Computed values

r2SCAN gives ZrTi3Sb2P2 (space group P3m1) an electrons per atom (filled shells, Sb 5p) of 3.7, a band centre from the Fermi level (filled shells, Sb 5p) of -2.98 eV, an electrons per atom (filled shells, P 3p) of 3.8 and a band centre from the Fermi level (filled shells, P 3p) of -4.03 eV.

r2SCAN gives Pd6AlSb2 (space group P-62m) an electrons per atom (filled shells, Pd 4d) of 9.4, a band centre from the Fermi level (filled shells, Pd 4d) of -3.35 eV, an electrons per atom (filled shells, Al 3p) of 2.1, a band centre from the Fermi level (filled shells, Al 3p) of -3.98 eV, an electrons per atom (filled shells, Sb 5s) of 1.6 and a band centre from the Fermi level (filled shells, Sb 5s) of -10.28 eV.

r2SCAN predicts that La1 Sn1 Zn1 (space group No. 194) has a states at the Fermi level per eV per atom of its element (La 5d) of 1.48, a states at the Fermi level per eV per atom of its element (La 4f) of 0.079, a states at the Fermi level per eV per atom of its element (Zn 3d) of 0.012, a states at the Fermi level per eV per atom of its element (Sn 5s) of 0.003 and a states at the Fermi level per eV per atom of its element (Sn 5p) of 0.13.

r2SCAN gives Ti3 W1 (space group No. 11) a colour CIELAB (L*) of 77, a colour CIELAB (a*) of 1, a colour CIELAB (b*) of 2 and a colour CIELAB (C*) of 2.

r2SCAN+U gives Cu1 F6 Ni1 Rh1 (space group No. 102) an electron mass (in the ab plane) of 3.7 m_e and an electron mass (along c) of 15 m_e.

r2SCAN+rVV10 shifted to the HSE06 gap predicts that K2 Pd1 Te2 (space group No. 71) has a computed onset above band gap of 1.28 eV, an onset of direct absorption at 10 per μm of 2.24 eV, a direct absorption at 589 nm of 0.73 per μm and an efficiency of an ideal solar cell 0.5 μm thick by direct absorption of 6.7 %.

r2SCAN+rVV10 predicts that C10H10BCl3CuF4N2S2 (space group No. 2) has a field gradient Vzz (Cu) of -12.5 ×10²¹ V/m², a field gradient's asymmetry (Cu) of 0.14, a quadrupole coupling size (Cu) of 66.3 MHz, a highest NQR line (Cu) of 33.3 MHz, a field gradient Vzz (B) of 0.27 ×10²¹ V/m² and a field gradient's asymmetry (B) of 0.48.

r2SCAN shifted to the HSE06 gap predicts that LiCa2CuN2 (space group P42/mnm) has a refractive index at 589 nm (across c) of 2.98 and a refractive index at 589 nm (along c) of 2.62.